Simulation summary

| compound | space group | theory | result |
|---|---|---|---|
| CrSbSe3 | P2_1/m | r2SCAN+rVV10 | mean phonon frequency 148 cm-1; Debye temperature of the mean phonon frequency 284 K; widest phonon gap 6 cm-1; zero point energy 27.5 meV/atom; isochoric specific heat at 298 K 0.289 J/(g K) |
| LaAsO3 | P2_1/m | r2SCAN meta-GGA | mean phonon frequency (La) 119 cm-1; mean phonon frequency (As) 258 cm-1; mean phonon frequency (O) 399 cm-1 |
| BaP4Te2 | Pnma | r2SCAN+rVV10 | mean phonon frequency (Ba) 73 cm-1; mean phonon frequency (P) 301 cm-1; mean phonon frequency (Te) 87 cm-1 |
| potassium lithium iridium oxide (KLi6IrO6) | R-3m | r2SCAN meta-GGA | mean phonon frequency (K) 126 cm-1; mean phonon frequency (Li) 468 cm-1; mean phonon frequency (Ir) 188 cm-1; mean phonon frequency (O) 421 cm-1 |
| LuCoGa5 | P4/mmm | r2SCAN meta-GGA | mean phonon frequency (Lu) 118 cm-1; mean phonon frequency (Co) 211 cm-1; mean phonon frequency (Ga) 151 cm-1 |
| lithium strontium niobium oxide (Li6Sr3Nb2O11) | Pmma | r2SCAN meta-GGA | mean phonon frequency (Li) 400 cm-1; mean phonon frequency (Sr) 150 cm-1; mean phonon frequency (Nb) 258 cm-1; mean phonon frequency (O) 402 cm-1 |
| Ru2SbAs3 | Pm | r2SCAN meta-GGA | mean phonon frequency (Ru) 200 cm-1; mean phonon frequency (Sb) 166 cm-1; mean phonon frequency (As) 199 cm-1 |
| Be4TeO7 | F-43m | r2SCAN meta-GGA | mean phonon frequency (Be) 684 cm-1; mean phonon frequency (Te) 272 cm-1; mean phonon frequency (O) 535 cm-1 |
| CdCo(AsO4)(OH) | Pnma | r2SCAN+U | mean phonon frequency (Cd) 103 cm-1; mean phonon frequency (Co) 216 cm-1; mean phonon frequency (H) 1703 cm-1; mean phonon frequency (As) 322 cm-1; mean phonon frequency (O) 446 cm-1 |
| wurtzite InN | P6_3mc | r2SCAN meta-GGA | mean phonon frequency (In) 158 cm-1; mean phonon frequency (N) 509 cm-1 |
| Tb(SeO3)Cl | Pnma | r2SCAN meta-GGA | mean phonon frequency (Tb) 133 cm-1; mean phonon frequency (Se) 258 cm-1; mean phonon frequency (Cl) 143 cm-1; mean phonon frequency (O) 429 cm-1 |
| sodium silver chloride (Na2Ag3Cl8) | C2/m | r2SCAN+rVV10 | mean phonon frequency 136 cm-1; Debye temperature of the mean phonon frequency 261 K; widest phonon gap 11 cm-1; zero point energy 25.3 meV/atom; isochoric specific heat at 298 K 0.475 J/(g K) |
| NiIr2F9 | P321 | r2SCAN+U | mean phonon frequency (Ni) 186 cm-1; mean phonon frequency (Ir) 191 cm-1; mean phonon frequency (F) 327 cm-1 |
| titanium oxide (Ti4O5) | I4/m | r2SCAN+U | mean phonon frequency (Ti) 271 cm-1; mean phonon frequency (O) 432 cm-1 |
| C4H14Al2N2O10P2 | P21/c | r2SCAN+rVV10 | mean phonon frequency (N) 797 cm-1; mean phonon frequency (H) 1734 cm-1; mean phonon frequency (Al) 450 cm-1; mean phonon frequency (C) 841 cm-1; mean phonon frequency (P) 652 cm-1; mean phonon frequency (O) 516 cm-1 |
| potassium calcium uranium chloride (KCaUCl6) | P-31c | r2SCAN+U | mean phonon frequency (K) 98 cm-1; mean phonon frequency (Ca) 184 cm-1; mean phonon frequency (U) 80 cm-1; mean phonon frequency (Cl) 141 cm-1 |
| cerussite (PbCO3) | Pnma | r2SCAN meta-GGA | mean phonon frequency (Pb) 68 cm-1; mean phonon frequency (C) 980 cm-1; mean phonon frequency (O) 461 cm-1 |
| hafnium nickel palladium arsenide (Hf3NiPd3As4) | Pm | r2SCAN meta-GGA | mean phonon frequency (Hf) 116 cm-1; mean phonon frequency (Ni) 155 cm-1; mean phonon frequency (Pd) 126 cm-1; mean phonon frequency (As) 188 cm-1 |
| ThCr2Si2-type LaIr2Si2 | - | r2SCAN meta-GGA | mean phonon frequency (La) 120 cm-1; mean phonon frequency (Ir) 137 cm-1; mean phonon frequency (Si) 332 cm-1 |
| bismuth copper oxide (BiCu6O8) | Fm-3m | r2SCAN meta-GGA | mean phonon frequency 323 cm-1; Debye temperature of the mean phonon frequency 620 K; widest phonon gap 44 cm-1; zero point energy 60.1 meV/atom; isochoric specific heat at 298 K 0.416 J/(g K) |
| barium gold scandium oxide (Ba2AuScO4) | P4/mmm | r2SCAN meta-GGA | mean phonon frequency (Ba) 100 cm-1; mean phonon frequency (Au) 95 cm-1; mean phonon frequency (Sc) 292 cm-1; mean phonon frequency (O) 358 cm-1 |
| SrCaF4 | R-3m | r2SCAN meta-GGA | mean phonon frequency (Sr) 157 cm-1; mean phonon frequency (Ca) 213 cm-1; mean phonon frequency (F) 260 cm-1 |
| chalcopyrite BeSiAs2 | I-42d | r2SCAN meta-GGA | mean phonon frequency (Be) 489 cm-1; mean phonon frequency (Si) 354 cm-1; mean phonon frequency (As) 186 cm-1 |
| Ta4Ir5Sb5 | I-4 | r2SCAN meta-GGA | mean phonon frequency (Ta) 151 cm-1; mean phonon frequency (Ir) 146 cm-1; mean phonon frequency (Sb) 160 cm-1 |